Computed values

HSE12 gives the (100) surface of Ir2Sn3 (C2/c) (9.9 Å film) (remark: doubtful: it includes the strain energy of another functional's geometry) a γ<sub>surf</sub> of 1.11 J/m².
r²SCAN+rVV10 predicts that a (11-20) slab of rhombohedral Cu<sub>4</sub>Co<sub>3</sub> (#160) (3.7 Å film) (remark: doubtful: it includes the strain energy of another functional's geometry) has a γ<sub>surf</sub> of 2.41 J/m².